* interstitial H in amorphous In2O3 (in cells of 150 atoms), sample-averaged value: HISS + transition-state theory with r²SCAN prefactors (remark: a learned potential made the glass; the activation energy is too high, to judge by measurements on In-Ga-Zn oxides) log₁₀(D / cm² s⁻¹) at 100 °C for E_F = E_CBM, including trapping at q = -1 -19.2, log₁₀(D / cm² s⁻¹) at 200 °C for E_F = E_CBM, including trapping at q = -1 -15.4, log₁₀(D / cm² s⁻¹) at 300 °C for E_F = E_CBM, including trapping at q = -1 -12.9, log₁₀(D / cm² s⁻¹) at 400 °C for E_F = E_CBM, including trapping at q = -1 -11.2